DFT results

crystal, system, method, remark, result
"OH-terminated m-HfO2(-111) (terminal OH: 2.3 nm⁻², bridging OH: 2.3 nm⁻²)", "Cl atom (in ClMoO2; bonded to Mo) of the adsorbed product of the step O-H* + MoO2Cl2 → O-MoO2Cl* + HCl, θ = 0.76 nm⁻²", r2SCAN ΔSCF on r2SCAN+rVV10 geometries, "its lab check passed, but had no case like this; the product may have lower forms", "Cl 2p3/2 binding energy (referenced to the vacuum level of the adsorbate-free surface, calibrated to one measured line) 204.40 eV"
perovskite SrHfO3, "(001) film at +2% biaxial strain, space group Pnma, pseudocubic axes a ≤ b, single domain at 0 K and fixed strain", r2SCAN+rVV10 with its own Born charges and ε∞, not checked against measurements, total (electronic + ionic) dielectric constant along a 37.3; static ε_r along b 37.3; static permittivity parallel to the c axis 25.0
amorphous form of InGaZnO4, "O atom (bonded to 2 In, 1 Ga and 1 Zn; 2.76 Å from the defect) at an O vacancy holding one H (charge +1; as H on metal; the missing O was bonded to 2 Ga and 1 Zn; nearest metals Ga at 1.8 Å, Zn at 2.0 Å, Ga at 2.8 Å, In at 2.9 Å and In at 3.4 Å)", LAK on r2SCAN geometries, "such values missed their lab check; a learned potential made the glass; includes a lasting rearrangement of the glass; the sign means little, as η is near 1", ¹⁷O quadrupole coupling constant (C_Q) -2.88 MHz
"aqueous cleavage of the Sn-O bond of Sn(OH)3-OZn(OH)(H2O)2 (a cluster model of an oxide of In, Ga, Zn or Sn, such as IGZO or ITO) by HF2⁻", "3 additional explicit water molecules, 1 M etchant, pathway in which the metal first binds the incoming group", ωB97M-V/SMD//B3LYP-D4, "this method missed its lab check; the metal has fewer neighbors than in many solids, so may react far more easily than its film; the metal may hold too few waters; ωB97M-V's barriers on metals are below measured ones; forms with a further bridge, which can be much lower, were left out", maximum Gibbs energy rise from the reactants or any on- or off-path minimum to a later transition state at 25 °C 66.8 kJ mol⁻¹; log10 of the pseudo-first-order Eyring rate constant per bond in s⁻¹ at 25 °C and 1 mol/L etchant 1.1